First-principles data

formula  space group  system  experiment  method  remark  enthalpy of formation [eV atom⁻¹]
Mg2CdZnSe4  P3m1, No. 156  -  -  PW91  doubtful: it includes the strain energy of another functional's geometry  -1.0
Sc3Al  P63/mmc, No. 194  -  -  DFT-r2SCAN  -  -0.3
BaIrAgIn2  I4mm  -  -  DFT-PBE  doubtful: it includes the strain energy of another functional's geometry  -0.2
TaWO4  Cmmm  -  -  r²SCAN+rVV10  doubtful: it includes the strain energy of another functional's geometry  -2.4
Ti4S5Se3  P3m1  P3m1 order with 25% unlike pairs  -  PET-MAD-S 1.6 (machine-learned potential)  doubtful: it includes the strain energy of another functional's geometry  -1.3
YMn2Ge2C  P4/mmm  spins ferromagnetic  -  DFT-PBE  -  -0.4
CeAgSb2  P4/nmm, No. 129  -  -  DFT-r2SCAN  doubtful: it includes the strain energy of another functional's geometry  -0.7
InGaPSb  Cm, No. 8  -  -  r²SCAN+rVV10  -  -0.2
Co2GeSi  P4/mmm, No. 123  -  -  DFT-PBEsol  -  -0.3
YSc2InN4  Cm, No. 8  -  -  PET-OMAD-S (machine-learned potential)  -  -1.4
BiSbSe3  R3m, No. 160  -  -  PBE+D4  -  -0.3
AuAlH4  Cmmm, No. 65  -  -  PBE+D3(BJ)  -  0.2
Al4Se3S  P3m1, No. 156  -  -  TPSS  doubtful: it includes the strain energy of another functional's geometry  -0.8
Cu2HgSiTe4  Ama2, No. 40  -  -  r²SCAN+D3(BJ)  doubtful: it includes the strain energy of another functional's geometry  -0.1
Hf5C5O2  C2/m, No. 12  -  -  DFT-r2SCAN  doubtful: it includes the strain energy of another functional's geometry  -1.5
PbSi3C2Ge2  Cm, No. 8  -  -  LAK  doubtful: it includes the strain energy of another functional's geometry  0.4
VSiCSn  P3m1, No. 156  -  -  SevenNet-l3i5 (machine-learned potential)  -  0.7
monoclinic ZrO2  P21/c, No. 14  -  formation enthalpy -258.1 kcal/mol (monoclinic)  DFT-r2SCAN  -  -3.8
HfMoSi  Ima2  -  -  DFT-PBEsol  -  -0.6
ZnAl2O4 spinel  Fd-3m  -  formation enthalpy -2067 kJ/mol (cubic)  r²SCAN+D3(BJ)  -  -3.0
Ni4NbZrSi4  Cmmm, No. 65  -  -  DFT-PBEsol  -  -0.8
ZrPtSi4  Amm2, No. 38  -  -  DFT-PBEsol  -  -0.4
Ga3AlN2P2  P3m1, No. 156  -  -  DFT-PBE  doubtful: it includes the strain energy of another functional's geometry  -0.3
In3GaAs4  Pm  -  -  MACE-MPA-0+D3(BJ) (machine-learned potential)  -  -0.2
AlSi2NbO8  I-4m2, No. 119  -  -  DFT-PBEsol  -  -2.8
InGaAl2S6  P-3m1, No. 164  -  -  DFT (LDA)  -  -0.9
Ga4SbAs3  P-43m, No. 215  -  -  DFT-PBE  -  -0.3
CrVO3  R3c  -  -  DFT-r2SCAN  -  -2.5
La2FeAlO6  P4/mmm, No. 123  -  -  DFT-PBEsol  doubtful: it includes the strain energy of another functional's geometry  -3.0
TaSi2CGe2  Cm, No. 8  -  -  DFT-PBE  -  0.3
SrCuN  P63/mmc  -  -  DFT-PBEsol  -  -0.1
Zr2CO  P63/mmc, No. 194  -  -  TPSS  doubtful: it includes the strain energy of another functional's geometry  -1.9